DFT results

| compound | symmetry | functional | remark | result |
|---|---|---|---|---|
| hexagonal Y3PdPt2Sn3 | P-62m | r²SCAN | metallic, and in good metals electrons carry most of the heat | bulk-to-shear modulus ratio 2.03; vl 4.42 km/s; speed of sound (transverse waves) 2.41 km/s; average speed of sound 2.69 km/s; Debye temperature TD 287 K; minimum lattice thermal conductivity 0.66 W/mK |
| tetragonal MoRhPt2 | I-4m2 | r²SCAN | - | interband part of Im ε(ω) at a photon energy of 3 eV 31; interband part of Im ε(ω) at a photon energy of 5 eV 6.7 |
| orthorhombic TlCdI3 | Pnma | r2SCAN+rVV10 | - | n(Tl 6s) per atom summed over filled states 2.0; mean energy of the filled thallium 6s states measured from the valence band edge -4.08 eV; n(Tl 6p) per atom summed over filled states 0.9; n(Cd 4d) per atom summed over filled states 10; mean energy of the filled cadmium 4d states measured from the valence band edge -7.97 eV; n(I 5p) per atom summed over filled states 5.4 |
| trigonal ordered Sr0.5Ca0.5MgIn | P-3m1 | r²SCAN | - | Bader partial charge averaged over Sr sites 1.34 e; Bader partial charge averaged over Ca sites 1.28 e; Bader partial charge averaged over Mg sites 1.15 e; Bader partial charge averaged over In sites -2.47 e |